Within PET-OMat-S (machine-learned potential), CoRu2 (C2/c, #15) is found to have a heat of formation of 0.1 eV per atom.
Within mBEEF, PdSb2Sn (Cmmm, #65) is found to have a heat of formation of -0.2 eV per atom.
Mg3Ni2Rh (P4/mmm, #123) was studied in r2SCAN meta-GGA, where its heat of formation equals -0.2 eV per atom.
MgPd6Sr (P4/mmm, #123) was studied in SCAN (remark: doubtful: it includes the strain energy of another functional's geometry), where its heat of formation equals -0.4 eV per atom.
Within PET-MAD-S 1.6 (machine-learned potential), CGeSi6Sn2 (Cm, #8) is found to have a heat of formation of 0.3 eV per atom.
Within AM05, LiScAuGa (F-43m) is found to have a heat of formation of -0.7 eV per atom.
Within DFT-LDA, Sn2Si3 (Cm) (remark: doubtful: it includes the strain energy of another functional's geometry) is found to have a heat of formation of 0.1 eV per atom.
Within BLYP, C2MoTi (R3m, #160) is found to have a heat of formation of -0.6 eV per atom.
Within r2SCAN meta-GGA, AuNi2Sn (I4/mmm, #139) is found to have a heat of formation of 0.0 eV per atom.
Within PBEsol+SOC, AlAs3PSb3 (R3m, #160) (remark: doubtful: it includes the strain energy of another functional's geometry) is found to have a heat of formation of 0.1 eV per atom.
SrIrRhS6 (P312) was studied in MACE-MPA-0 (machine-learned potential), where its heat of formation equals -0.5 eV per atom.
Li2CdSnTe2Se2 (Fmm2) was studied in AM05 (remark: doubtful: it includes the strain energy of another functional's geometry), where its heat of formation equals -0.6 eV per atom.
Within DFT-LDA, GeHfO8Si2 (Immm, #71) (remark: doubtful: it includes the strain energy of another functional's geometry) is found to have a heat of formation of -2.9 eV per atom.
SZr2 (P-3m1, #164) was studied in r2SCAN meta-GGA, where its heat of formation equals -1.3 eV per atom.
Within PET-MAD-S 1.6+D3(BJ) (machine-learned potential), FrHgLiS2 (I-4m2, #119) is found to have a heat of formation of -1.1 eV per atom.
Ba2LaNbO6 (C2/m, #12) was studied in RPA@r2SCAN, where its heat of formation equals -3.2 eV per atom.
RuCo8 (I4/mmm) was studied in DFT-LDA (remark: doubtful: it includes the strain energy of another functional's geometry), where its heat of formation equals 0.2 eV per atom.
Au2Cu2SrY (P-3m1, #164) was studied in WC (remark: doubtful: it includes the strain energy of another functional's geometry), where its heat of formation equals -0.5 eV per atom.
Within DFT (PBEsol), CuGeTa (I4/mmm, #139) is found to have a heat of formation of -0.2 eV per atom.
Ge4Mn3S3Se4 (R3m, #160) was studied in SevenNet-l3i5 (machine-learned potential) (remark: not the ground state), where its heat of formation equals -0.3 eV per atom.
Within r2SCAN meta-GGA, Ca2SeSnTe2 (C2/m, #12) is found to have a heat of formation of -1.4 eV per atom.
Within rVV10, BCuO2 (C2/c, #15) is found to have a heat of formation of -1.6 eV per atom.
Within r2SCAN meta-GGA, AlCaZn (F-43m, #216) is found to have a heat of formation of -0.1 eV per atom.
Within r2SCAN meta-GGA, AuNiO2 (R-3m, #166) is found to have a heat of formation of -0.8 eV per atom.
AlGe5Ni4Ru2 (I4/mmm, #139) was studied in DFT (PBEsol), where its heat of formation equals -0.3 eV per atom.
At6F3LaY2 (Cm, #8) was studied in HSE06+D3(BJ), where its heat of formation equals -2.6 eV per atom.
Within TM, In2SSe2 (Cm, #8) is found to have a heat of formation of -0.5 eV per atom.
SrAs2Se4 (P1) was studied in r2SCAN meta-GGA, where its heat of formation equals -0.7 eV per atom.
Ag2Ni2Zn (I4/mmm, #139) was studied in PET-OMat-S (machine-learned potential), where its heat of formation equals 0.0 eV per atom.
Within mBEEF, InPt2Te3 (P-3m1, #164) is found to have a heat of formation of -0.3 eV per atom.
AgPd2Sn2 (P3m1, #156) was studied in HSE06 hybrid DFT (remark: doubtful: it includes the strain energy of another functional's geometry), where its heat of formation equals -0.5 eV per atom.
As4Hf3ScTi4 (I4mm, #107) was studied in HSE06 hybrid DFT, where its heat of formation equals -1.1 eV per atom.